According to HSE06, Ti$_{3}$Al (Pm-3n, No. 223) (with the lattice vectors of V$_{3}$Al) has a theoretical electronic band gap of 0.00 eV. In experiments on unstrained Ti3Al (P63/mmc), the band gap is 0 eV (metallic, no gap).

At the PBEsol level, Ti4Ru3 (R-3) (on the lattice of Ti4Co3) shows a theoretical electronic band gap of 0.00 eV.

At the PBEsol level, NaLuTe$_{2}$ (P3m1, No. 156) (P3m1 ordering, 25% unlike pairs) shows a theoretical electronic band gap of 0.00 eV.

At the HSE06 level, CoCuAl$_{4}$O$_{8}$ (F-43m, No. 216) shows a theoretical electronic band gap of 0.00 eV.

At the LAK level, Ba3SrPb2O8 (Amm2) shows a theoretical electronic band gap of 2.00 eV.

According to LDA, VTe$_{3}$ (Cmcm, No. 63) (1 GPa) has a theoretical electronic band gap of 0.00 eV.

At the HSE06 level, Sb$_{3}$Cl$_{14}$Br (I4/m, No. 87) (with the lattice vectors of P$_{3}$Cl$_{14}$Br) shows a theoretical electronic band gap of 1.50 eV.

At the PBEsol+DMFT level, Co4Pd3Ni2 (C2/m) shows a theoretical electronic band gap of 0.00 eV.